PBE0-D3(BJ)/SMD//B3LYP-D4 run on the aqueous cleavage of the Si-O bond of SiH2(SiH3)-OH (a cluster model of silicon) by F⁻, 3 further explicit waters, etchant at 1 mol/L, associative path (remark: this method missed its lab check; the change with temperature is unreliable; rough, as its top isn't a saddle) finished: log10 of the Eyring rate constant per bond (s⁻¹) at 80 °C and 1 M etchant = -0.5